DFT results

rock-salt TaC in Fm-3m, (110) surface, 12.6 Å film; r2SCAN+rVV10 (remark: doubtful: it includes the strain energy of another functional's geometry); γ_surf: 3.74 J m⁻²; vs experiment: TaC (phase not stated): mean surface energy 1.29 J/m² (1373 K)